Simulation summary

hybrid DFT (HSE06) predicts that Sr2BiInSe5 [Cmc21] has a theoretical energy band gap of 1.8 eV.
hybrid DFT (HSE06) gives RaNiH6 [R-3m] a theoretical energy band gap of 3.4 eV.
hybrid DFT (HSE06) gives MgGa2Te4 [R-3m] a theoretical energy band gap of 0.6 eV.
hybrid DFT (HSE06) gives Sc2Rh3Ir3 [Pmmm] a theoretical energy band gap of 0.0 eV.